Compound	Symmetry	Functional	E_f [eV per atom]
monoclinic Ba2Se3	C2/m	r2SCAN+rVV10	-1.9
hexagonal La2NiSi3	P6/mmm	r²SCAN	-0.9
trigonal Cs3F9Hg2Ni	P-3m1	r2SCAN+U	-2.4
monoclinic CuSn2Y2	C2/m	r²SCAN	-0.7